[CHGNet 0.3.0 (machine-learned potential)] Cr2S3 in R-3, uniaxially strained by +2.4% along [0001], zero transverse strain: E_strain = 1.871 meV atom⁻¹, uniaxial stress (+ tensile, − compressive) = 1.392 GPa
[PBE+D3(BJ)] NbWMo2Se8 in Pmm2, +1.5% (010) biaxial strain: E_strain = 5.613 meV atom⁻¹, half-trace of the in-plane stress tensor (compression negative) = 3.081 GPa
[Stillinger-Weber (force field)] HgZn7SeTe7 in Pm, under uniaxial strain of +2% in the [001] direction: E_strain = 2.385 meV atom⁻¹, uniaxial stress (+ tensile, − compressive) = 1.374 GPa
[SevenNet-0 (machine-learned potential)] In6PAs3Sb2 in P3m1, +2.4% biaxial strain in the (0001) plane, other dimensions held: E_strain = 10.83 meV atom⁻¹, half-trace of the in-plane stress tensor (compression negative) = 2.756 GPa
[Stillinger-Weber (force field)] Zn2TeSe in P-4m2, -0.5% biaxial strain in the (100) plane: E_strain = 0.522 meV atom⁻¹, half-trace of the in-plane stress tensor (compression negative) = -0.644 GPa
[PET-MAD-S 1.6 (machine-learned potential)] ordered Sc0.8In0.2N in Immm, +1.6% (010) biaxial strain: E_strain = 7.060 meV atom⁻¹, half-trace of the in-plane stress tensor (compression negative) = 5.859 GPa
[DFT (PBE)] Ba3CdTa2O9 in P-3m1, +0.75% (0001) biaxial strain: E_strain = 1.122 meV atom⁻¹, half-trace of the in-plane stress tensor (compression negative) = 1.769 GPa
[PET-OMAD-S (machine-learned potential)] NbCoPb in F-43m, +4.5% (110) biaxial strain: E_strain = 44.24 meV atom⁻¹, half-trace of the in-plane stress tensor (compression negative) = 8.534 GPa
[SevenNet-l3i5 (machine-learned potential)] Mg3Cd3S5Se in P3m1, +4.5% shear strain between [1-100] and [11-20]: E_strain = 2.560 meV atom⁻¹, shearing stress (τ) = 0.727 GPa
[MEAM (force field)] CoPd in P-6m2, under uniaxial strain of +1.2% in the [11-20] direction: E_strain = 1.056 meV atom⁻¹, uniaxial stress (+ tensile, − compressive) = 2.103 GPa
[r2SCAN+D3(BJ)] TaNb2VO10 in Pm, under uniaxial strain of -1.5% in the [100] direction: E_strain = 1.524 meV atom⁻¹, uniaxial stress (+ tensile, − compressive) = -2.738 GPa
[r2SCAN+rVV10] GeBiSbTe4, free-standing 2D crystal, both in-plane lattice constants changed by -1% (remark: doubtful: it includes the strain energy of another functional's geometry): E_strain = -2.023 meV atom⁻¹
[PET-MAD-S 1.6 (machine-learned potential)] ordered Hf0.5Ti0.5O2 in Pmmm, +1% (001) biaxial strain: E_strain = 4.157 meV atom⁻¹, half-trace of the in-plane stress tensor (compression negative) = 5.670 GPa
[r2SCAN+SOC] K2TaNbO6 in P4/mmm, under uniaxial strain of +4.5% in the [100] direction: E_strain = 28.68 meV atom⁻¹, uniaxial stress (+ tensile, − compressive) = 15.02 GPa
[PBE+D3(BJ)] NbWS3Te in P3m1, -2% (0001) biaxial strain (remark: doubtful): E_strain = 7.079 meV atom⁻¹
[vdW-DF-cx] Li4PCl in R-3m, -3% (0001) biaxial strain: E_strain = 8.848 meV atom⁻¹, half-trace of the in-plane stress tensor (compression negative) = -2.697 GPa
[DFT (PBE)] In2PAs in P-4m2, +3% uniaxial strain along [100]: E_strain = 5.161 meV atom⁻¹, uniaxial stress (+ tensile, − compressive) = 2.113 GPa
[GFN1-xTB (tight binding)] ordered Sn0.25Si0.25Ge0.5 in R3m, +0.8% (0001) biaxial strain: E_strain = 1.090 meV atom⁻¹, half-trace of the in-plane stress tensor (compression negative) = 0.933 GPa
[DFT (PBEsol)] CuIn5Se8 in P-42m, -1% (001) biaxial strain: E_strain = 1.018 meV atom⁻¹, half-trace of the in-plane stress tensor (compression negative) = -0.498 GPa
[r2SCAN+D3(BJ)] BiSbSeTe2 in P1, +6.75% shear strain between [100] and [001]: E_strain = 10.59 meV atom⁻¹, shearing stress (τ) = 1.431 GPa
[rigid-ion Morse (force field)] SnGe3O8 in Pmmm, +3% biaxial strain in the (001) plane: E_strain = 33.51 meV atom⁻¹, half-trace of the in-plane stress tensor (compression negative) = 16.80 GPa
[DFT-LDA] ordered Sn0.5Ge0.5Te in R-3m, -0.8% (0001) biaxial strain: E_strain = 0.998 meV atom⁻¹, half-trace of the in-plane stress tensor (compression negative) = -0.643 GPa
[PET-OMAD-S (machine-learned potential)] Zr3N in R-3c, -2.25% (0001) biaxial strain: E_strain = 13.05 meV atom⁻¹, half-trace of the in-plane stress tensor (compression negative) = -5.424 GPa
[SevenNet-0 (machine-learned potential)] CdIn4As4S in R3m, under biaxial strain of +1.5% in the (10-10) plane, other dimensions fixed: E_strain = 3.590 meV atom⁻¹, half-trace of the in-plane stress tensor (compression negative) = 1.274 GPa